| crystal | space group | case | functional | remark | result |
|---|---|---|---|---|---|
| delafossite CuAlO₂ | R3̄m | under uniaxial strain of +2% in the [0001] direction, other dimensions fixed | HSE06 | - | calculated min. direct gap 4.024 eV |
| Gd₃ZrO | P4̄m2 | under uniaxial strain of -4.5% in the [001] direction, other dimensions fixed | HSE06 | - | calculated band gap E_g 0.00 eV |
| LaScIn₂O₆ | R3̄ | - | PBEsol | - | elastic constant C33 188.9 GPa; elastic constant C44 43.56 GPa; Voigt-Reuss-Hill Poisson ratio ν_VRH 0.309; longitudinal sound speed in the polycrystalline material 5.932 km/s; S-wave velocity of the polycrystalline material 3.118 km/s; Debye temperature derived from elastic moduli 421.4 K |
| ZrPtCoAl | F-43m | - | HSE06 | not the ground state | volume 15.7 A^3/atom |